Computed values

| compound | space group | theory | result |
|---|---|---|---|
| UPdSn | P6_3/mmc | DFT (r2SCAN) | mean Bader basin volume (U) 21.0 Å³; mean Bader basin volume (Pd) 20.3 Å³; mean Bader basin volume (Sn) 21.4 Å³ |
| CaFeRhC2 | I-4m2 | DFT (r2SCAN) | mean Bader basin volume (Ca) 13.4 Å³; mean Bader basin volume (Fe) 10.3 Å³; mean Bader basin volume (Rh) 14.7 Å³; mean Bader basin volume (C) 13.3 Å³ |
| CaOs2O6 | P-31m | DFT (r2SCAN) | mean Bader basin volume (Ca) 12.4 Å³; mean Bader basin volume (Os) 11.0 Å³; mean Bader basin volume (O) 13.6 Å³ |
| Li2InAlTe4 | I-4 | r²SCAN+rVV10 | mean Bader basin volume (Li) 4.0 Å³; mean Bader basin volume (In) 24.4 Å³; mean Bader basin volume (Al) 8.3 Å³; mean Bader basin volume (Te) 52.1 Å³ |
| Ba2NiH4 | C2/c | DFT (r2SCAN) | mean Bader basin volume (Ba) 29.6 Å³; mean Bader basin volume (Ni) 18.7 Å³; mean Bader basin volume (H) 11.5 Å³ |
| Y2SnN | R-3m | DFT (r2SCAN) | mean Bader basin volume (Y) 15.6 Å³; mean Bader basin volume (Sn) 35.2 Å³; mean Bader basin volume (N) 16.7 Å³ |
| KLiLaTe4 | P4/nmm | r²SCAN+rVV10 | mean Bader basin volume (K) 21.9 Å³; mean Bader basin volume (Li) 3.9 Å³; mean Bader basin volume (La) 22.4 Å³; mean Bader basin volume (Te) 42.3 Å³ |
| Y4PS2 | C2/m | DFT (r2SCAN) | mean Bader basin volume (Y) 20.3 Å³; mean Bader basin volume (P) 32.9 Å³; mean Bader basin volume (S) 27.6 Å³ |
| alpha-zinc metaphosphate | - | DFT (r2SCAN) | mean Bader basin volume (Zn) 8.8 Å³; mean Bader basin volume (P) 2.8 Å³; mean Bader basin volume (O) 14.5 Å³ |
| La4MgAg5 | P4/mmm | DFT (r2SCAN) | mean Bader basin volume (La) 24.7 Å³; mean Bader basin volume (Mg) 8.2 Å³; mean Bader basin volume (Ag) 30.4 Å³ |
| SrPdAgSb2 | I-4m2 | r²SCAN+rVV10 | mean Bader basin volume (Sr) 20.3 Å³; mean Bader basin volume (Pd) 22.9 Å³; mean Bader basin volume (Ag) 21.2 Å³; mean Bader basin volume (Sb) 29.0 Å³ |
| BaZn(BO3)F | P-6 | DFT (r2SCAN) | mean Bader basin volume (Ba) 24.3 Å³; mean Bader basin volume (Zn) 9.5 Å³; mean Bader basin volume (B) 1.9 Å³; mean Bader basin volume (O) 15.1 Å³; mean Bader basin volume (F) 14.2 Å³ |
| Ti6NiPt5 | C2/m | DFT (r2SCAN) | mean Bader basin volume (Ti) 9.9 Å³; mean Bader basin volume (Ni) 15.0 Å³; mean Bader basin volume (Pt) 21.2 Å³ |
| rock-salt potassium iodide | - | r²SCAN+rVV10 | mean Bader basin volume (K) 22.9 Å³; mean Bader basin volume (I) 63.0 Å³ |
| LiMoO2(PO4) | P2_1/c | DFT (r2SCAN) | mean Bader basin volume (Li) 3.2 Å³; mean Bader basin volume (Mo) 9.0 Å³; mean Bader basin volume (P) 2.7 Å³; mean Bader basin volume (O) 15.4 Å³ |
| Y3Mg3Ag2Al | P-62m | DFT (r2SCAN) | mean Bader basin volume (Y) 18.8 Å³; mean Bader basin volume (Mg) 9.2 Å³; mean Bader basin volume (Ag) 40.8 Å³; mean Bader basin volume (Al) 47.4 Å³ |
| ZrZn7 | P4/mmm | DFT (r2SCAN) | mean Bader basin volume (Zr) 15.2 Å³; mean Bader basin volume (Zn) 15.2 Å³ |
| Sr2Ni3Zn2 | C2/m | DFT (r2SCAN) | mean Bader basin volume (Sr) 20.7 Å³; mean Bader basin volume (Ni) 20.4 Å³; mean Bader basin volume (Zn) 21.4 Å³ |
| Ag12Zn3In | P4/mmm | DFT (r2SCAN) | mean Bader basin volume (Ag) 17.6 Å³; mean Bader basin volume (Zn) 13.9 Å³; mean Bader basin volume (In) 18.1 Å³ |
| KY3Ag2Se6 | C2/m | r²SCAN+rVV10 | mean Bader basin volume (K) 18.7 Å³; mean Bader basin volume (Ag) 21.8 Å³; mean Bader basin volume (Y) 15.2 Å³; mean Bader basin volume (Se) 33.4 Å³ |
| La2Rh3IrSb4 | P-4m2 | DFT (r2SCAN) | mean Bader basin volume (La) 22.3 Å³; mean Bader basin volume (Rh) 20.8 Å³; mean Bader basin volume (Ir) 23.6 Å³; mean Bader basin volume (Sb) 21.8 Å³ |
| Ti3RuPd4 | P4/mmm | DFT (r2SCAN) | mean Bader basin volume (Ti) 9.4 Å³; mean Bader basin volume (Ru) 20.5 Å³; mean Bader basin volume (Pd) 17.9 Å³ |
| C22H18 | P-1 | r²SCAN+rVV10 | mean Bader basin volume (C) 10.6 Å³; mean Bader basin volume (H) 6.4 Å³ |
| YMgO | Cmce | DFT (r2SCAN) | mean Bader basin volume (Y) 16.4 Å³; mean Bader basin volume (Mg) 31.2 Å³; mean Bader basin volume (O) 15.5 Å³ |
| Mn3Fe2Sb(PO4)6 | P1 | r²SCAN+U | mean Bader basin volume (Mn) 7.8 Å³; mean Bader basin volume (Fe) 11.6 Å³; mean Bader basin volume (Sb) 8.7 Å³; mean Bader basin volume (P) 2.8 Å³; mean Bader basin volume (O) 15.3 Å³ |
| Ba3Lu4O9 | R3 | DFT (r2SCAN) | mean Bader basin volume (Ba) 24.7 Å³; mean Bader basin volume (Lu) 12.0 Å³; mean Bader basin volume (O) 15.1 Å³ |
| LaY2ScSe6 | R3 | r²SCAN+rVV10 | mean Bader basin volume (La) 22.5 Å³; mean Bader basin volume (Y) 15.4 Å³; mean Bader basin volume (Sc) 11.2 Å³; mean Bader basin volume (Se) 36.7 Å³ |
| Na3Cr3TiSe8 | R-3m | DFT (r2SCAN) | mean Bader basin volume (Na) 9.6 Å³; mean Bader basin volume (Cr) 10.7 Å³; mean Bader basin volume (Ti) 9.7 Å³; mean Bader basin volume (Se) 32.1 Å³ |
| Pd17Se15 | Pm-3m | DFT (r2SCAN) | mean Bader basin volume (Pd) 18.2 Å³; mean Bader basin volume (Se) 20.2 Å³ |
| SrAgRu2O8 | C2/m | DFT (r2SCAN) | mean Bader basin volume (Ag) 16.5 Å³; mean Bader basin volume (Sr) 17.9 Å³; mean Bader basin volume (Ru) 12.6 Å³; mean Bader basin volume (O) 16.9 Å³ |
| BiTiWO6 | C2 | r²SCAN+U | mean Bader basin volume (Bi) 17.8 Å³; mean Bader basin volume (Ti) 6.8 Å³; mean Bader basin volume (W) 9.8 Å³; mean Bader basin volume (O) 13.7 Å³ |
| MgPt6Cu | Fm-3m | DFT (r2SCAN) | mean Bader basin volume (Mg) 4.8 Å³; mean Bader basin volume (Pt) 17.3 Å³; mean Bader basin volume (Cu) 10.1 Å³ |